First-principles data

formula; space group; system; functional; remark; result; expt.
trigonal ordered Sn0.25Si1.25Ge0.5C; P3m1; uniaxial [1-100] strain of -1.2%; DFT (PBE); -; volume per atom 15 Å³/atom; -
half-Heusler ScPtSb; -; -; PET-OMAD-S (machine-learned potential); -; "G_H 53.20 GPa; aggregate Young's modulus Y (VRH) 137.5 GPa; elastic modulus C11 166.3 GPa; elastic modulus C12 82.16 GPa; elastic modulus C44 62.27 GPa; Poisson's ratio (Voigt–Reuss–Hill average) 0.292"; -
MoSSe; -; two-dimensional structure, -1.5% in-plane uniaxial strain perpendicular to the shortest lattice vector; HSE06@PBE; doubtful; E_vac − E_VBM 6.2 eV; -
natrite (soda ash); -; +3.6% (100) biaxial strain, out-of-plane dimension fixed; revPBE+D3(BJ); doubtful; hole effective mass m_h* harmonically averaged over directions 3.106 m₀; -
orthorhombic ordered In0.5Ga0.5Se0.25Te0.75; Fmm2; -; DFT (PBE); -; volume per atom 30 Å³/atom; -
Ga2SeS; P63mc; -2% uniaxial strain along [1-100]; PBE+D3(BJ); -; volume per atom 23 Å³/atom; -
β-silicon nitride; -; starting from the P63/m structure; PBE+D3(BJ); -; relative energy vs. the I-43d polymorph -58.03 meV atom⁻¹; -
tetragonal HfSnGe2O8; I-4m2; -; MACE-MPA-0 (machine-learned potential); -; E_f -2.2 eV per atom; -
monoclinic ZrPtS4; P2/m; -; GLLB-SC; -; hole effective mass m_h* harmonically averaged over directions 0.532 m₀; -
hexagonal silver arsenide; P63/mmc; -; DFT (PBE); -; E_f 0.1 eV per atom; -
α-PbO2-type titania; -; -; DFT (PBE); -; ε(0) 82; TiO2 (rutile, P42/mnm): static permittivity = 173 (single crystal, along the principal crystal axis)
rhombohedral PtFeNi2; R3m; -; DFT (PBE); -; net spin moment 1.1 μ_B/atom; -